Formula & System & Method & Remark & Result \\
\hline
hydroxylated α-cristobalite SiO2(101) (single silanols, 4.9 OH/nm²) & band of the bend of OH bonded to Si (mixed with the Si-O stretch of OH bonded to Si; one mode per cell) at the reacting site after the step O-HfCl3* + H2Se → O-HfCl2(SeH)* + HCl (earlier: HfCl4 binds at O-H and loses Cl as HCl), computational cell 1.6 nm² in area & rev-vdW-DF2 & not checked against measurements; the product may have lower forms & per-cell infrared absorption intensity for light polarized normal to the surface 68 km/mol \\
(NH2 + H)/Si(100)-(2×1) with one pair on every dimer and all pairs oriented alike along the row & band of the antisymmetric Hf-Cl stretch of Cl bonded to Hf (mixed with the motion of the slab's own bonds; one mode per cell) at the reacting site after the step N-H* + HfCl4 → N-HfCl3* + HCl, computational cell 1.2 nm² in area & r2SCAN+rVV10 & not checked against measurements; the product may have lower forms; less sure, as it couples to atoms that were held & per-cell infrared absorption intensity for light polarized normal to the surface 1.4 km/mol \\
β-Si3N4(0001) surface terminated with 6.0 NH2 and 6.0 NH per nm² & band of the antisymmetric C-H stretch of CH3 bonded to N (the lower in wavenumber of 2 such; 4 modes per cell) at the reacting site before the step N-Hf(NH2)(NMe2)2* + NH3 → N-Hf(NH2)2(NMe2)* + HNMe2 (earlier: Hf(NMe2)4 binds at N-H and loses NMe2 as HNMe2, then NH3 replaces the grafted group's NMe2 with NH2, releasing HNMe2), computational cell 1.5 nm² in area & PBEsol & not checked against measurements; rough, from few k-points & IR intensity per cell summed over both in-plane directions 270 km/mol \\
amorphous InGaZnO4 slab bearing 6.9 OH per square nanometer of surface & band of the W-O stretch of O bonded to Ga and W (mixed with the Ga-O stretch of O bonded to Ga and W; one mode per cell) at the reacting site after the step O-H* + WF6 → O-WF5* + HF, computational cell 1.2 nm² in area & PBEsol & not checked against measurements; one small patch, and a learned potential made the glass; the product may have lower forms & per-cell infrared absorption intensity for light polarized normal to the surface 25 km/mol \\
bare Ru(0001) surface & band of the umbrella of CH3 bonded to three Ru (one mode per cell) at the reacting site after the step InMe3 → InMe2* + Me*, computational cell 1.0 nm² in area & PBEsol & not checked against measurements; the product may have lower forms & per-cell infrared absorption intensity for light polarized normal to the surface 13 km/mol \\
hydroxylated monoclinic HfO2(-111), with 2.3 terminal OH and 2.3 bridging OH per nm² & band of the antisymmetric C-H stretch of CH2 bonded to two C (mixed with the antisymmetric C-H stretch of CH2 bonded to C and Si; one mode per cell) at the reacting site after the step O-H* + Si(nPr)Cl3 → O-Si(nPr)Cl2* + HCl, 1.3 nm² cell & rev-vdW-DF2 & not checked against measurements; the product may have lower forms & per-cell infrared absorption intensity for light polarized normal to the surface 0.4 km/mol \\
bare TiN(100) surface with no adsorbates & band of the rock of CH3 bonded to Si (the 3rd highest in wavenumber of 3 such; one mode per cell) at the reacting site after the step SiMe3Cl → SiMe3* + Cl*, computational cell 1.2 nm² in area & rev-vdW-DF2 & not checked against measurements; the product may have lower forms & per-cell infrared absorption intensity for light polarized normal to the surface 0.0 km/mol \\